Simulation summary

[LDA] cubic Fr2KYI6 (space group #225): formation energy per atom = -1.76 eV per atom
[r2SCAN+rVV10] trigonal ordered PtS0.75Se0.75Te0.5 (space group #156): formation energy per atom = -0.41 eV per atom